formula & space group & system & theory & remark & result \\
\hline
tetragonal CaAgMgSi2 & I-4m2 & - & SCAN & - & average DOS within approximately ±0.2 eV of the Fermi level 0.183 states/eV per atom \\
AuMgBi & F-43m & at 3 GPa & HSE06 & - & average DOS within approximately ±0.2 eV of the Fermi level 0.195 states/eV per atom; avg. Fermi velocity vF 9.028 10⁵ m/s \\
trigonal ordered Hf0.5Ti1.5Zn & P-3m1 & - & LDA & - & average DOS within approximately ±0.2 eV of the Fermi level 1.609 states/eV per atom; largest on-site spin moment 0.000 Bohr magnetons \\
tetragonal YGaAl2 & P4/mmm & - & r²SCAN & - & average DOS within approximately ±0.2 eV of the Fermi level 0.364 states/eV per atom; free-carrier plasma energy averaged over all directions 6.306 eV; intraband plasma frequency ωp (E ∥ ab) 6.252 eV; free-carrier plasma energy in the c direction 6.412 eV; directionally averaged resistivity–mean free path product 12.06 10⁻¹⁶ Ω m²; in-plane ρλ product 12.40 10⁻¹⁶ Ω m² \\
Hf2InC MAX phase & - & at 16 GPa & WC & - & average DOS within approximately ±0.2 eV of the Fermi level 0.245 states/eV per atom \\
L12 NbIr3 & - & +2.25% biaxial strain in the (001) plane & TASK & - & average DOS within approximately ±0.2 eV of the Fermi level 0.356 states/eV per atom; avg. Fermi velocity vF 6.584 10⁵ m/s \\
orthorhombic HfRhPtAu & Pmmm & - & r²SCAN & - & average DOS within approximately ±0.2 eV of the Fermi level 0.086 states/eV per atom \\
Ti2GaN & R3m & - & r²SCAN & - & average DOS within approximately ±0.2 eV of the Fermi level 0.446 states/eV per atom; avg. Fermi velocity vF 3.591 10⁵ m/s \\
tetragonal SrAg2GaS4 & I-42m & - & LDA (VWN) & - & average DOS within approximately ±0.2 eV of the Fermi level 0.352 states/eV per atom \\
YCo2Si2 & I4/mmm & on the lattice of YAu2Si2 & MS2 & - & average DOS within approximately ±0.2 eV of the Fermi level 0.613 states/eV per atom; spin polarization ratio near the Fermi energy -2.81 %; largest on-site spin moment 1.051 Bohr magnetons \\
tetragonal Ti2GeAsTe2 & P-4m2 & on the lattice of Ti2SiAsTe2 & SCAN+rVV10 & - & average DOS within approximately ±0.2 eV of the Fermi level 0.337 states/eV per atom \\
trigonal RbLiZnF6 & P312 & +1.5% uniaxial strain along [0001], other dimensions held & PBEsol & doubtful: the average over energy may be far from the value at the Fermi level itself, and can even change the other way & average DOS within approximately ±0.2 eV of the Fermi level 1.252 states/eV per atom \\
tetragonal CdCuGe2P4 & I-4 & - & PBEsol & - & average DOS within approximately ±0.2 eV of the Fermi level 0.452 states/eV per atom \\
hexagonal Sc2S & P63mc & - & PBEsol & - & average DOS within approximately ±0.2 eV of the Fermi level 0.906 states/eV per atom \\
cubic HfTa & Fd-3m & - & optB88-vdW & - & average DOS within approximately ±0.2 eV of the Fermi level 1.649 states/eV per atom; avg. Fermi velocity vF 4.195 10⁵ m/s \\
TaPt2SSe5 & P3m1 & at 1 GPa & OFR2 & - & average DOS within approximately ±0.2 eV of the Fermi level 0.276 states/eV per atom \\